Computed values

AgTeCl5F in I4mm
functional: PET-MAD-S 1.6 (machine-learned potential)
remark: doubtful: the cell and its end members may not have kept one structure
ΔE_mix vs. Fm-3m AgTeF6 and Fm-3m AgTeCl6: 8.285 meV atom⁻¹

AgTeCl2F4 in I4/mmm
functional: DFT (r2SCAN)
remark: doubtful: the cell and its end members may not have kept one structure
ΔE_mix vs. Fm-3m AgTeF6 and Fm-3m AgTeCl6: -14.02 meV atom⁻¹